DFT results

| compound | space group | method | result |
|---|---|---|---|
| NH4F·NH3 | Pca21 | r2SCAN+rVV10 | one-dimensional rms displacement of N atoms at 0 K 0.086 Å; one-dimensional rms displacement of H atoms at 0 K 0.146 Å; one-dimensional rms displacement of F atoms at 0 K 0.080 Å |
| ZnSnAsP | Cc | DFT-r2SCAN | one-dimensional rms displacement of Zn atoms at 0 K 0.047 Å; one-dimensional rms displacement of Sn atoms at 0 K 0.038 Å; one-dimensional rms displacement of As atoms at 0 K 0.041 Å; one-dimensional rms displacement of P atoms at 0 K 0.049 Å |
| CaCuIrO5 | P1 | DFT-r2SCAN | one-dimensional rms displacement of Ca atoms at 0 K 0.051 Å; one-dimensional rms displacement of Cu atoms at 0 K 0.044 Å; one-dimensional rms displacement of Ir atoms at 0 K 0.027 Å; one-dimensional rms displacement of O atoms at 0 K 0.058 Å |
| AsTeCl | P3m1 | r2SCAN+rVV10 | one-dimensional rms displacement of As atoms at 0 K 0.046 Å; one-dimensional rms displacement of Te atoms at 0 K 0.040 Å; one-dimensional rms displacement of Cl atoms at 0 K 0.065 Å |